Simulation summary

Y2Sc4InN7 [Imm2], neutral N vacancy (site 1 of 7), 28-atom cell, from the pure elements; HSE06 (remark: doubtful: it includes the strain energy of another functional's geometry); formation energy: 2.67 eV
Sc4S3 [Cmmm]; HISS; density of states within about 0.4 eV of the Fermi level: 0.411 states/eV per atom
Al2CuHf [P4/mmm], Zr substitutional on Hf, 1 out of 8; HISS; density of states within about 0.4 eV of the Fermi level: 0.267 states/eV per atom
1T-NbS2 [P-3m1]; HSE06+D3(BJ); computed band gap: 0.00 eV; vs experiment: NbS2 (phase not stated): band gap 0 eV (a metal, no gap)
CrTaN [P31m]; BEEF-vdW; density of states within about 0.4 eV of the Fermi level: 0.748 states/eV per atom
SnAg2BeS4 [I-42m], (100)-oriented surface, thickness t = 10.5 Å; mBEEF; electron affinity: 4.60 eV
Sn2Pb3S2Se3 [R3m], (11-20)-oriented surface, thickness t = 8.4 Å; HSE06; mean distance to the nearest neighbour: 2.726 Å; distance between the film's outermost nuclei: 6.835 Å; shortest distance between two atoms: 2.633 Å
6H-Ta2SrBa3O9, Cl substitutional on O (5-fold site), 1 out of 18; HSE06; computed widest gap near the Fermi level: 3.872 eV; computed gap between filled and empty levels: 1.302 eV; net spin moment of the cell: 1 μB; largest spin moment on one atom: 0.183 μB